Within PBEsol, Ge5Si10C (P3m1) is found to have an average DOS within approximately ±0.4 eV of the Fermi level of 0.087 states/eV per atom.
Within PBEsol, CuZn₃Au₁₂ (Im-3m) (biaxially strained by +2.4% in the (001) plane) (remark: doubtful: the k-mesh, or the interpolation on it, may be too coarse) is found to have an average DOS within approximately ±0.4 eV of the Fermi level of 0.320 states/eV per atom.
Sn₃Pb₂HgTe₅Se (Cm) was studied in r2SCAN, where its average DOS within approximately ±0.4 eV of the Fermi level equals 0.259 states/eV per atom.
MoGeO₄ (P-42₁m) was studied in r2SCAN, where its average DOS within approximately ±0.4 eV of the Fermi level equals 0.172 states/eV per atom, its electron spin polarization in an energy window around E_F equals 91.60 % and its maximum site-projected spin moment equals 1.762 μ_B.
Within r2SCAN, ZnCu₂Re (P4/mmm) is found to have an average DOS within approximately ±0.4 eV of the Fermi level of 0.420 states/eV per atom.
Within BEEF-vdW, Cd₂Co₂AuRhTa₂ (P-4m2) (biaxially strained by +3% in the (110) plane) is found to have an average DOS within approximately ±0.4 eV of the Fermi level of 0.641 states/eV per atom, an electron spin polarization in an energy window around E_F of 0.33 % and a maximum site-projected spin moment of 1.102 μ_B.
Pu₃Ge (P4mm) was studied in HSE12s, where its average DOS within approximately ±0.4 eV of the Fermi level equals 0.617 states/eV per atom and its maximum site-projected spin moment equals 5.162 μ_B.
Hf2ZrNbS8 (P3m1) was studied in rev-vdW-DF2, where its average DOS within approximately ±0.4 eV of the Fermi level equals 0.239 states/eV per atom.